PET-OMat-S (machine-learned potential) run on Mg3Au2Zn (Cmmm) finished: bulk modulus B = 66 GPa
PBEsol run on CaSn2S3 (I4/mmm, tetragonal) finished: bulk modulus B = 61 GPa
PET-OMat-S (machine-learned potential) run on La2YRu3Si6 (C2/m, monoclinic) finished: bulk modulus B = 113 GPa
SevenNet-0 (machine-learned potential) run on MgSrPdAg (R3m, rhombohedral) finished: bulk modulus B = 43 GPa
PET-OMat-S (machine-learned potential) run on HfTi2GeC4 (P3m1, trigonal) finished: bulk modulus B = 151 GPa
PBEsol run on Ca4As2ClBr (P2/m) finished: bulk modulus B = 35 GPa
PBEsol run on ZrTiV4Mo6 (C2/m, monoclinic) finished: bulk modulus B = 212 GPa
PBEsol run on LiBaP (P4/nmm, tetragonal) finished: bulk modulus B = 40 GPa
PET-OMat-S+D3(BJ) (machine-learned potential) run on Cd2Be2S3Se (R3m, rhombohedral) finished: bulk modulus B = 67 GPa
HSE06 run on Ir2Ag3 (R-3m, rhombohedral) finished: bulk modulus B = 185 GPa
r2SCAN run on CaIn4Sb2 (C2/m) finished: bulk modulus B = 37 GPa
HSE06 run on Na2Be2AsP (C2/m) finished: bulk modulus B = 51 GPa
PBEsol run on ZrTi2PdO (I4/mcm, tetragonal) finished: bulk modulus B = 182 GPa
MACE-MPA-0 (machine-learned potential) run on AgCu5 (Pmmm, orthorhombic) finished: bulk modulus B = 118 GPa
PBEsol run on Ru3As7P5 (P1, triclinic) finished: bulk modulus B = 135 GPa
rVV10 run on Ti2NbTe2 (I4/mmm, tetragonal) finished: bulk modulus B = 54 GPa
EAM (force field) run on Ti2AgAl3 (Cmmm, orthorhombic) (remark: doubtful: it relaxed to a cell whose proportions differ from the given one's by over 8%) finished: bulk modulus B = 70 GPa
HSEsol run on Ca2TaN3 (C2/c) finished: bulk modulus B = 134 GPa
PBEsol run on YAuTe2 (R-3m) finished: bulk modulus B = 38 GPa
PET-OMat-S (machine-learned potential) run on nickel niobate (NiNb2O6) (C2/m, monoclinic) finished: bulk modulus B = 106 GPa
PET-MAD-S 1.6 (machine-learned potential) run on Ti2MoWGe4Si4 (C222, orthorhombic) finished: bulk modulus B = 156 GPa
LDA run on Zn2GeSiP4 (I-4, tetragonal) finished: bulk modulus B = 93 GPa
rev-vdW-DF2 run on LiSi2P3 (Imm2, orthorhombic) finished: bulk modulus B = 66 GPa
PET-OMat-S (machine-learned potential) run on CaMgLi (I4mm, tetragonal) finished: bulk modulus B = 20 GPa